- zinc-blende Si0.5Ge0.5: GGA-PBEsol (remark: doubtful) energy of mixing from Si and Ge in the Fd-3m structure 16.34 meV/atom